Calculated properties

1. gas-phase ion-pair formation e⁻ + BH3(NHMe2) → BH2(NHMe2)⁺ + H⁻ + e⁻: CCSD(T)//ωB97X-D3(BJ) (remark: not checked against measurements) 0 K thermochemical limit for the reaction 8.86 eV
2. gas-phase dissociative ionization e⁻ + CF3COMe → CF3⁺ + CH3CO + 2 e⁻, parent molecule: 1,1,1-trifluoroacetone: ωB97M-V//ωB97X-D3(BJ) 0 K thermochemical limit for the reaction 12.56 eV
3. the gas-phase dissociative ionization e⁻ + CoF2(NH2) → CoF(NH2)⁺ + F + 2 e⁻: B2GP-PLYP-D3(BJ)//ωB97X-D3(BJ) (remark: not checked against measurements; a ground state's spin is unsure) 0 K thermochemical limit for the reaction 12.53 eV
4. gas-phase ion-pair formation e⁻ + GeCl2(NMe3) → GeCl2⁻ + NMe3⁺ + e⁻: PBE0-D3(BJ)//ωB97X-D3(BJ) (remark: not checked against measurements) 0 K thermochemical limit for the reaction 7.24 eV
5. gas-phase dissociative electron attachment e⁻ + InMe(OEt) → InMe⁻ + OEt: ωB97M-V//ωB97X-D3(BJ) (remark: not checked against measurements; a structure keeps a stray imaginary mode) 0 K thermochemical limit for the reaction 1.67 eV
6. gas-phase dissociative ionization e⁻ + ZrCl3(OiPr) → ZrCl2(OiPr) + Cl⁺ + 2 e⁻: PBE0-D3(BJ)//ωB97X-D3(BJ) (remark: not checked against measurements) 0 K thermochemical limit for the reaction 17.95 eV
7. the gas-phase ion-pair formation e⁻ + TiCp(OH)3 → TiCp(OH)2⁺ + OH⁻ + e⁻: B2GP-PLYP-D3(BJ)//ωB97X-D3(BJ) (remark: not checked against measurements) 0 K thermochemical limit for the reaction 8.95 eV
8. the gas-phase dissociative ionization e⁻ + CH2tBu → tBu⁺ + CH2 + 2 e⁻, parent molecule: neopentyl radical: B2GP-PLYP-D3(BJ)//ωB97X-D3(BJ) (remark: not checked against measurements) 0 K thermochemical limit for the reaction 10.68 eV
9. the gas-phase dissociative ionization e⁻ + BCl3(AsH3) → BCl2(AsH3)⁺ + Cl + 2 e⁻: ωB97M-V//ωB97X-D3(BJ) (remark: not checked against measurements) 0 K thermochemical limit for the reaction 10.58 eV
10. electron-impact dissociative attachment of TaI3 gas forming TaI2 and I⁻: ωB97M-V//ωB97X-D3(BJ) (remark: not checked against measurements; a ground state's spin is unsure) 0 K thermochemical limit for the reaction 0.38 eV
11. gas-phase dissociative ionization e⁻ + AsCl2(NEt2) → AsCl2⁺ + NEt2 + 2 e⁻: ωB97M-V//ωB97X-D3(BJ) (remark: not checked against measurements) 0 K thermochemical limit for the reaction 11.12 eV
12. dissociative electron ionisation of an isolated GeCl2(OH)2 molecule giving neutral GeCl(OH)2, Cl⁺ and 2 outgoing electrons: r²SCAN-D4//ωB97X-D3(BJ) (remark: not checked against measurements) 0 K thermochemical limit for the reaction 16.91 eV
13. gas-phase dissociative ionization e⁻ + BCl2(NEt2) → BCl(NEt2)⁺ + Cl + 2 e⁻: B2GP-PLYP-D3(BJ)//ωB97X-D3(BJ) (remark: not checked against measurements) 0 K thermochemical limit for the reaction 11.18 eV
14. gas-phase dissociative electron attachment e⁻ + SnMe2(NH2) → SnMe(NH2) + CH3⁻: CCSD(T)//ωB97X-D3(BJ) (remark: not checked against measurements) 0 K thermochemical limit for the reaction 1.14 eV
15. electron-attachment-induced dissociation of gaseous GeH into Ge⁻ and a neutral hydrogen atom: B2GP-PLYP-D3(BJ)//ωB97X-D3(BJ) (remark: not checked against measurements) 0 K thermochemical limit for the reaction 1.58 eV
16. dissociative attachment of a free electron to CHFI2 (gas phase, products CHFI⁻ and I): B2GP-PLYP-D3(BJ)//ωB97X-D3(BJ) (remark: not checked against measurements) 0 K thermochemical limit for the reaction 0.58 eV